[PBEsol] monoclinic tungstic oxide (space group P2₁/c), point defect Pd_W (site 1 of 2), 1 in 8 (remark: doubtful: the moment doesn't fit the electron count, so bands are partly filled on this k-mesh): cell spin magnetic moment = 1.335 μ_B, maximum local spin moment = 0.144 μ_B
[PBEsol] rhombohedral SnAl₂CdO₆ (space group R3), point defect Na_Cd, 1 in 7 (remark: doubtful): cell spin magnetic moment = 0.343 μ_B, maximum local spin moment = 0.014 μ_B
[r2SCAN] trigonal PdCs₂TeO₆ (space group P3̄m1), point defect V_Cs⁰, 30-atom cell: cell spin magnetic moment = 0.999 μ_B, maximum local spin moment = 0.073 μ_B
[PBEsol+SOC] α-trizinc divanadate, point defect Te_V, 1 in 4: cell spin magnetic moment = 1 μ_B, maximum local spin moment = 0.257 μ_B, largest orbital moment magnitude on any atom = 0.003 μ_B
[r2SCAN] trigonal Cr₂MnSrO₈ (space group P3̄), vanadium atom occupying a chromium lattice site, 1 in 6 (remark: not the ground state): cell spin magnetic moment = 14 μ_B, maximum local spin moment = 3.753 μ_B
[MS2] K2TeBr4I2 (space group I4/m), Bi substituting for Te, 1 in 4 (remark: doubtful: the moment doesn't fit the electron count, so bands are partly filled on this k-mesh): cell spin magnetic moment = 0.744 μ_B, maximum local spin moment = 0.098 μ_B
[mBJ] tetragonal Ge₃N₄ (germanium(IV) nitride) (space group I4₁/amd), point defect Fe_Ge (4-fold site), 1 in 12: cell spin magnetic moment = 4 μ_B, maximum local spin moment = 3.531 μ_B
[PBEsol+SOC] ramsdellite-type titania, point defect Zn_Ti, 1 in 8: cell spin magnetic moment = 1.998 μ_B, maximum local spin moment = 0.499 μ_B, largest orbital moment magnitude on any atom = 0.005 μ_B
[PBEsol] orthorhombic Mg₂SiO₄ (dimagnesium silicate) (space group Cmc2₁), point defect Bi_Mg (4-fold site), 1 in 20: cell spin magnetic moment = 1 μ_B, maximum local spin moment = 0.096 μ_B
[r²SCAN+rVV10] ilmenite-type calcium tin oxide, point defect Au_Sn, 12.5% Au: cell spin magnetic moment = 1 μ_B, maximum local spin moment = 0.362 μ_B
[r²SCAN+rVV10] trigonal GST147, point defect Co_Ge, 1 in 4 (remark: doubtful: the moment doesn't fit the electron count, so bands are partly filled on this k-mesh): cell spin magnetic moment = 2.715 μ_B, maximum local spin moment = 1.998 μ_B
[PBEsol] tetragonal Sc₂Ba₂O₅ (space group P4/mmm), point defect Y_Ba (8-fold site), 1 in 8 (remark: doubtful): cell spin magnetic moment = 0.185 μ_B, maximum local spin moment = 0.005 μ_B
[PBEsol] MoPO4 (space group Cmcm), neutral Mo interstitial, 48-atom cell (remark: not the ground state; doubtful: the cell isn't fully relaxed): cell spin magnetic moment = 17.88 μ_B, maximum local spin moment = 1.862 μ_B
[AM05] VNbO4 (space group C2/c), Pb substituting for V, 1 in 4: cell spin magnetic moment = 5 μ_B, maximum local spin moment = 1.722 μ_B
[N12] hexagonal Rb₂GeF₆ (rubidium hexafluorogermanate) (space group P6₃mc), point defect Ra_Rb (site 1 of 2), 1 in 8 (remark: doubtful: the moment doesn't fit the electron count, so bands are partly filled on this k-mesh): cell spin magnetic moment = 0.889 μ_B, maximum local spin moment = 0.318 μ_B
[r²SCAN+D3(BJ)-ATM] orthorhombic ZnYCsSe₃ (space group Cmcm), point defect N_Se (4-fold site), 1 in 18 (remark: doubtful: the moment doesn't fit the electron count, so bands are partly filled on this k-mesh): cell spin magnetic moment = 0.543 μ_B, maximum local spin moment = 0.092 μ_B